FeS, nanosheet by DFT-r2SCAN => WF 4.95 eV
ReSeTe, nanosheet by vdW-DF (remark: doubtful) => WF 3.62 eV
S₂Te₂VW, nanosheet, using the WMoS₂Te₂ cell parameters by DFT (LDA) (remark: doubtful) => WF 4.87 eV
C, nanosheet by DFT-PBE => WF 4.41 eV
In₂SSeTe, nanosheet by DFT-PBE (remark: doubtful) => WF 5.69 eV
ClFe₂P, nanosheet by DFT-HSE06 (remark: doubtful: this k-mesh is coarse for a metal) => WF 5.37 eV
TiPtSTe3, sheet, +0.75% biaxial strain in its plane by DFT-PBE (remark: doubtful) => WF 4.43 eV
SSeTi, nanosheet by DFT-PBEsol (remark: doubtful) => WF 5.49 eV
Te₂V, nanosheet by DFT-PBEsol => WF 4.99 eV
ReS₄W, nanosheet, uniaxially strained in-plane by +1%, normal to a shortest lattice vector by DFT-PBE => WF 4.35 eV
MoNb₂S₈W, nanosheet by DFT-PBE => WF 5.99 eV
InNb₂S₄ScSe₄, nanosheet, biaxially strained in plane by +1% by DFT-PBEsol => WF 5.61 eV
Cl₃Mn, nanosheet by DFT-r2SCAN (remark: doubtful) => WF 6.88 eV
SSeV, nanosheet, biaxially strained in plane by +1% by DFT-PBEsol => WF 5.23 eV
VSe2, sheet, on the lattice of VS2 by DFT-PBEsol => WF 4.96 eV
MoReS₂Se₂, nanosheet by DFT (LDA) (remark: doubtful) => WF 4.66 eV